Computed values

We ran ωB97X-D3(BJ) on gaseous SiMe3(hfac)⁻ (doublet, anion of: (hexafluoroacetylacetonato)trimethylsilane) and found that its max. Hirshfeld spin population per Me ligand is 0.01 and its Hirshfeld-partitioned spin on the 1,1,1,5,5,5-hexafluoropentane-2,4-dionato ligand is 0.98.